* PtNi₂Co₃ (space group P4/mmm): r2SCAN+SOC DOS near EF (about ±0.2 eV) 0.955 states/eV per atom, maximum atom-resolved spin moment 2.017 Bohr magnetons, magnitude of the largest atomic orbital magnetic moment 0.088 Bohr magnetons
* HfTa₂NbC₄ (space group Pmmm): DFT (LDA) DOS near EF (about ±0.2 eV) 0.313 states/eV per atom